Computed values

DFT (PBE) gives cubic sodium tantalate (No. 221) a magnetic moment of 0.00 μB/atom.
DFT (PBE) gives tetragonal CsLiZnCl$_{4}$ (No. 82) a formation energy per atom of -1.67 eV per atom.
HSE06 hybrid DFT gives triclinic Ba$_{5}$HTe$_{2}$F$_{7}$ (No. 1) a theoretical smallest direct gap of 2.53 eV.
HSE06 hybrid DFT predicts that orthorhombic cobalt oxyhydroxide (CoO(OH)) (No. 31) has a theoretical smallest direct gap of 3.77 eV.
HSEsol gives KNaS (P-43m) a theoretical smallest direct gap of 3.47 eV, a density of 1.89 g/cc and an energy relative to competing phases of 58 meV per atom.
r2SCAN meta-GGA predicts that Dy2CoMnO6 (P21/m) has a current spin polarization along the optimal direction of 0.0 %, a largest altermagnetic splitting between spin-up and spin-down bands of 0.00 eV, an average altermagnetic (AM) splitting of opposite-spin bands of 0.000 eV and an energy gain of the most stable altermagnetic configuration over the lowest non-altermagnetic one of -22.3 meV per magnetic atom.
the RPA on the volume (on PBEsol's orbitals) gives rhombohedral RbPt$_{2}$S$_{3}$ (No. 166) an equilibrium volume V$_{0}$ within the random phase approximation (RPA) of 23.95 Å^3/atom.
As measured, Ag2Se (P212121) has a formation enthalpy of -37.67 kJ/mol, or -0.1301 eV/atom. r2SCAN meta-GGA gives hexagonal silver selenide (Ag$_{2}$Se) (No. 176) a formation energy per atom of -0.06 eV per atom.